At the HSEsol level, CsHgScSe3 (Cmcm) shows a static permittivity of 20.0.

According to r2SCAN, the (111) surface of HfTaCo (P4/mbm) (no spin) has a work function of 4.07 eV.

At the r2SCAN level, cubic TiTc<sub>3</sub> (Fm-3m, No. 225) (spin-orbit: if heavy) shows a logarithmic mean energy of the phonons that couple of 17.6 meV, a London penetration depth without defects in r2SCAN, with any correction for spin-orbit coupling of 59 nm, a coherence length without defects in r2SCAN, with any correction for spin-orbit coupling of 26 nm, a spread of the superconducting gap over the Fermi surface in r2SCAN, with any correction for spin-orbit coupling of 53 % and a product of λ and the phonons' mean square energy in r2SCAN, with any correction for spin-orbit coupling of 342 meV².

At the r2SCAN+rVV10 level, the (001) surface of PbSe (I41/amd) shows an ionization potential of 4.55 eV.

According to HSE06, orthorhombic MoO<sub>3</sub> (Ama2, No. 40) has a computed band gap of 3.55 eV. As measured, MoO3 (Pnma) has an optical gap of 3.1 eV (commercial sample, approximate, optical absorption edge).

According to r2SCAN, triclinic Pd<sub>8</sub>O<sub>4</sub>BrCl<sub>7</sub> (P1, No. 1) has a density of 5.13 g/cm³, an energy above competing phases of 28 meV/atom and a cohesive energy of 3.32 eV/atom.

At the r2SCAN+rVV10 level, monoclinic Na<sub>3</sub>PaO<sub>4</sub> (P2/c, No. 13) shows a net moment of 0.00 μB per atom.

According to AMSET without the carriers' screening of phonons (r2SCAN's bands fitted to HSE06's, with spin-orbit coupling), orthorhombic Hg<sub>3</sub>ZnS<sub>4</sub> (Pmn2<sub>1</sub>, No. 31) has a share of polar phonons in the pure crystal's scattering of holes at 600 K of 93 %, a ratio of the best axis's peak power factor with holes at 600 K by AMSET to the worst axis's at that doping of 1.4, a peak power factor with holes at 600 K by AMSET along the best axis of 12.3 μW/(cm K²), a conductivity with 10¹⁹ holes per cm³ at 600 K by AMSET of 9 S/cm and a mobility with 10¹⁹ holes per cm³ at 600 K by AMSET of 6 cm²/(V s).

At the r2SCAN level, orthorhombic Zr<sub>3</sub>SnO<sub>8</sub> (Pmmm, No. 47) shows an electronic permittivity by r2SCAN of 4.49.

According to HSE06, orthorhombic MgSiN<sub>2</sub> (Pna2<sub>1</sub>, No. 33) has a volume of 10.6 Å³ per atom.

According to r2SCAN, the cubic CmO<sub>2</sub>(111) surface (Fm-3m, No. 225) has a surface energy of 0.86 J/m².

According to Meep, on r2SCAN, orthorhombic BaOsIrB<sub>2</sub> (Fdd2, No. 43) has a wire-grid extinction ratio at 248 nm of 30.1 dB and a wire-grid transmittance at 248 nm of 44 %.

At the r2SCAN level, the orthorhombic Au<sub>2</sub>InGaTe<sub>4</sub>(010) surface (Pccm, No. 49) shows a surface energy of 0.06 J/m².

According to r2SCAN, monoclinic SrLa<sub>2</sub>Nb<sub>2</sub>WO<sub>12</sub> (P2<sub>1</sub>/c, No. 14) has a lattice thermal conductivity in its best direction at 600 K by the Boltzmann equation in r2SCAN of 1.51 W/(m K).

According to Boltzmann equation in the hybrid HSE06, monoclinic CsYNi<sub>4</sub>Hf<sub>4</sub>Te<sub>10</sub> (Cm, No. 8) (temperature: 300) has a mean lattice thermal conductivity in HSE06 at 300 K of 1 W/(m K), a lattice thermal conductivity in its worst direction at 300 K by the Boltzmann equation in HSE06 of 0.09 W/(m K), a ratio of the best direction's lattice thermal conductivity to the worst's at 300 K by the Boltzmann equation in HSE06 of 19.19, a mean width of the phonons, as a share of their frequency, at 300 K by the Boltzmann equation in HSE06 of 1.98 % and a share of the lattice thermal conductivity that is tunnelling between modes at 300 K by the Boltzmann equation in HSE06 of 11.20 %.

According to Boltzmann equation in r2SCAN+U, triclinic Ti<sub>5</sub>V<sub>2</sub>O<sub>13</sub> (P-1, No. 2) (temperature: 300) (remark: without scattering by spins) has a mean lattice thermal conductivity in r2SCAN+U at 300 K of 3.82 W/(m K), a lattice thermal conductivity in its worst direction at 300 K by the Boltzmann equation in r2SCAN+U of 3.43 W/(m K) and a ratio of the best direction's lattice thermal conductivity to the worst's at 300 K by the Boltzmann equation in r2SCAN+U of 1.29.

At the AMSET without the carriers' screening of phonons (r2SCAN's bands fitted to HSE06's, with spin-orbit coupling) level, cubic CdSeS (P2<sub>1</sub>3, No. 198) (temperature: 600, bands: hse06, carriers: holes, doping: 19) shows a mobility of holes at 600 K by AMSET of 17 cm²/(V s), a mobility of holes at 600 K by AMSET along the second-best axis of 17 cm²/(V s), a share of polar phonons in the pure crystal's scattering of holes at 600 K of 98 %, a rate at which polar phonons scatter holes in the pure crystal at 600 K of 191.9 per ps, a mobility with 10¹⁹ holes per cm³ at 600 K by AMSET of 16 cm²/(V s) and a conductivity with 10¹⁹ holes per cm³ at 600 K by AMSET of 25 S/cm.

According to r2SCAN+U, Nd2WO6 (C2/c) (remark: 4f moments left out) has a net moment of 0.00 μB per atom.

At the HSEsol level, RbMg3AuTe4 (R-3m) shows a computed band gap of 2.32 eV.

According to r2SCAN, cubic GaZr<sub>7</sub>N<sub>8</sub> (Fm-3m, No. 225) has a bulk modulus of 250 GPa.

At the r2SCAN level, CoMn5N4 (P4/mmm) shows a largest atomic moment of 3.40 μB, a magnetisation of 0.22 T, a size of the spin polarisation at Fermi level of 5 % and a lead of parallel spins over the best other order of -152 meV per magnetic atom.

According to r2SCAN, monoclinic Cs<sub>2</sub>Rb<sub>8</sub>Cr<sub>11</sub>Te<sub>16</sub> (Cm, No. 8) has a free path beyond which half of the heat is carried at 300 K by the Boltzmann equation in r2SCAN of 3.5 nm and a share of the heat-carrying phonons' scattering that is by four-phonon collisions at 300 K by the Boltzmann equation in r2SCAN of 19.6 %.

According to r2SCAN+rVV10, rhombohedral Sb<sub>4</sub>Te<sub>4</sub>SeS (R-3m, No. 166) has a density of 6.00 g/cm³, an energy above competing phases of 2 meV/atom and a cohesive energy of 2.87 eV/atom.

According to r2SCAN, tetragonal Na<sub>5</sub>Ca<sub>4</sub>(AsO<sub>4</sub>)<sub>4</sub>F (I-4, No. 82) has an energy of formation of -2.32 eV per atom.